Simulation summary

We ran DFT-HSE06 on V<sub>C</sub>–V<sub>C</sub> in 3C-carborundum (3C polytype, charge +1, spin 1/2, about Cs symmetry, nucleus: Si with 3 C at 1.87 to 1.91 Å and 1 Si at 2.63 Å, with the most spin, mean of 2 alike) (remark: the isotropic part lacks core polarization) and found that its A<sub>iso</sub>(²⁹Si) is -221 MHz and its anisotropic HF interaction constant b for ²⁹Si (defined by A∥ = a + 2b) is -29.9 MHz.
We ran DFT-HSE06 on F<sub>i</sub>–Al<sub>Si</sub> in quartz (silicon(IV) oxide) (P3<sub>2</sub>21) (charge +1, spin 1/2, about C1 symmetry, nucleus: Si with 4 O at 1.59 to 1.66 Å, 1.66 Å from the atom with the most spin) (remark: a lower, rearranged state exists; HSE06, which gave the structure, may spread the hole too far; the isotropic part lacks core polarization) and found that its A<sub>iso</sub>(²⁹Si) is 23.0 MHz and its anisotropic HF interaction constant b for ²⁹Si (defined by A∥ = a + 2b) is 0.49 MHz.
We ran r²SCAN on HSE06 geometries on N<sub>Si</sub>–C<sub>Si</sub> in c-elemental silicon (charge 0, spin 1/2, about C3v symmetry, nucleus: Si with 1 C at 1.90 Å and 3 Si at 2.38 to 2.41 Å, 1.9 Å from the atom with the most spin, mean of 3 alike) (remark: sensitive to the k-mesh; rough, as it's sensitive to the k-mesh; the isotropic part lacks core polarization) and found that its A<sub>iso</sub>(²⁹Si) is 28.5 MHz and its anisotropic HF interaction constant b for ²⁹Si (defined by A∥ = a + 2b) is 0.68 MHz.
We ran r²SCAN on HSE06 geometries on a Sn<sub>Si</sub> center in β-trisilicon tetranitride (charge -1, spin 1/2, about Cs symmetry, nucleus: Si with 4 N at 1.69 to 1.77 Å, 3.0 Å from the atom with the most spin, mean of 2 alike) (remark: this charge is never the stable one; the isotropic part lacks core polarization) and found that its A<sub>iso</sub>(²⁹Si) is -2.20 MHz and its anisotropic HF interaction constant b for ²⁹Si (defined by A∥ = a + 2b) is -0.93 MHz.
We ran r²SCAN on HSE06 geometries on Sn on Si's site in Si2N2O (Cmc21) (charge -1, spin 1/2, about C1 symmetry, nucleus: Si with 1 O at 1.62 Å and 3 N at 1.72 to 1.75 Å, 3.02 Å from the atom with the most spin) (remark: this charge is never the stable one; the isotropic part lacks core polarization) and found that its A<sub>iso</sub>(²⁹Si) is 11.0 MHz and its anisotropic HF interaction constant b for ²⁹Si (defined by A∥ = a + 2b) is -0.81 MHz.
When Si<sub>Hf</sub>–N<sub>O</sub> in monoclinic hafnium(IV) oxide (charge 0, spin 1/2, on the O site with 4 Hf at a mean 2.20 Å, about C1 symmetry, nucleus: Si with 3 O at 1.65 to 1.71 Å and 1 N at 1.77 Å, part of the defect, 1.77 Å from the atom with the most spin) is calculated with DFT-HSE06 (remark: this charge is never the stable one; the isotropic part lacks core polarization), the A<sub>iso</sub>(²⁹Si) is 40.0 MHz and the anisotropic HF interaction constant b for ²⁹Si (defined by A∥ = a + 2b) is 0.94 MHz.
We ran DD-PBE0 on HSE06 geometries on a V<sub>Si</sub> center in zinc-blende SiGe (F-43m) (an ordered alloy, charge -3, spin 1/2, about C2v symmetry, nucleus: Si with 4 Ge at 2.40 Å, 6.23 Å from the atom with the most spin, mean of 4 alike) (remark: the isotropic part lacks core polarization) and found that its A<sub>iso</sub>(²⁹Si) is -7.26 MHz and its anisotropic HF interaction constant b for ²⁹Si (defined by A∥ = a + 2b) is -0.97 MHz.